[DFT-r2SCAN] SrMoSe4 in I4_1/a, no. 88: CBM effective mass = 0.80 mₑ
[DFT-PBEsol] HfTiNbN3 in I4mm: bulk modulus B_0 = 286 GPa
[DFT-PBE] 4H-ZnS, initial space group P63mc: calculated band gap = 2.05 eV [observed: band gap = 3.85 eV (4H)]
[DFT-PBEsol] TiMo3 in P4/mmm, no. 123: elastic stiffness constant C13 = 157.1 GPa, elastic stiffness constant C33 = 396.6 GPa, elastic stiffness constant C44 = 63.50 GPa, direction-averaged ω_p = 7.631 eV, free-carrier plasma energy in the ab plane = 7.570 eV, c-axis Drude plasma frequency = 7.753 eV